{"compound": "cubic BaSrCrTaO6", "space_group": "F-43m", "system": "at p = 2 GPa", "method": "DFT-r2SCAN", "remark": "not the ground state", "atomic volume [Å³ per atom]": 13}
{"compound": "trigonal TiSnPtSe6", "space_group": "P312", "method": "rVV10", "remark": "doubtful: it relaxed to a cell whose proportions differ from the given one's by over 8%; without LO-TO splitting", "highest phonon wavenumber at q = 0 (without LO–TO splitting) [cm^-1]": 212}
{"compound": "orthorhombic CsCa2TaO5", "space_group": "Immm", "method": "DFT-PBEsol", "remark": "doubtful", "hole eff. mass (directional harmonic avg.) [m0]": 1.744}
{"compound": "tetragonal Li5InF8", "space_group": "I-4m2", "method": "DFT-r2SCAN", "electron effective mass [m0]": 0.79}
{"compound": "hexagonal Mg3BeO4", "space_group": "P6_3mc", "method": "DFT-r2SCAN", "orientation-averaged phonon thermal conductivity at 300 K [W m-1 K-1]": 31.39, "κ_L (⊥ c, 300 K) [W m-1 K-1]": 28.43, "κ_L along the c axis at 300 K [W m-1 K-1]": 37.30, "directionally averaged lattice thermal conductivity at 300 K without isotope scattering [W m-1 K-1]": 32.40}
{"compound": "orthorhombic CuS2Cl", "space_group": "C222_1", "method": "DFT (LDA)", "electron effective mass [m0]": 0.78}
{"compound": "rhombohedral Na2LaTlI6", "space_group": "R3", "method": "r2SCAN+D4", "hole eff. mass (directional harmonic avg.) [m0]": 1.772}
{"compound": "Fe4Cu5", "space_group": "I4/mmm", "method": "DFT-PBEsol", "net spin moment [μ_B/atom]": 1.1}
{"compound": "rhombohedral In2Al5As6Sb", "space_group": "R3m", "system": "-2.25% (0001) biaxial strain, out-of-plane dimension fixed", "method": "DFT-PBEsol", "remark": "without LO-TO splitting", "highest phonon wavenumber at q = 0 (without LO–TO splitting) [cm^-1]": 378}
{"compound": "triclinic SnPbAuCl7", "space_group": "P1", "method": "DFT-PBEsol", "G_VRH [GPa]": 7.73, "modulus of elasticity (Hill average) [GPa]": 19.49, "Poisson's ratio (Hill)": 0.261, "longitudinal sound speed in the polycrystalline material [km s⁻¹]": 2.255, "polycrystalline shear wave velocity [km s⁻¹]": 1.283}
{"compound": "cubic Rb3RhH6", "space_group": "Fm-3m", "system": "ε_[110] = -0.8%, uniaxial", "method": "DFT-r2SCAN", "crystal density [g cm⁻³]": 3.706, "mean nearest-neighbor separation [Å]": 2.050, "minimum first-shell distance around H [Å]": 1.664, "distance from H to its farthest first-shell neighbor [Å]": 1.665, "average Poisson strain [%]": 0.214}
{"compound": "tetragonal Cd3SnSe4", "space_group": "I-42m", "method": "DFT (LDA)", "remark": "doubtful: it includes the strain energy of another functional's geometry", "formation enthalpy [eV per atom]": -0.4}